First-principles data

According to r2SCAN, GaAl3As3P in R3m, no. 160 (remark: without LO-TO splitting) has a top zone-centre optical mode of 404 1/cm.